DFT results

Crystal, System, Theory, Remark, Result
organosilicate glass (SiCOH) with CH2 as a quarter of its bridges (modelled as Si32C16O48H32), "reaction Si-C + H2O → Si-OH + H-C of one molecule with one Si-C bond, at one 1.87 Å bond picked as typical, with the attacked Si bonded to 2 O and 2 C, and the leaving C to 2 H and 2 Si at angles of 108°, 108° and 120° to the bond", r2SCAN+rVV10, the glass is a bond-switching model, "calculated supercell bandgap at the Γ point prior to insertion of the molecule 5.35 eV; calculated Γ-point electronic gap of the cell in the initial state (molecule in place, not yet reacted) 5.37 eV; calculated E_g(Γ) at the transition state 5.27 eV; calculated Γ-point band gap of the product supercell 5.28 eV"
M-phase (P21/c) HfO₂ (001) film with 6 layers of metal ions and vacuum on both sides, "adsorbate: O as peroxide, atoms added per face per cell: 1, cell area: 26 Å²", r2SCAN+rVV10, not checked against measurements; rough, ΔE(S→T) 3.3 eV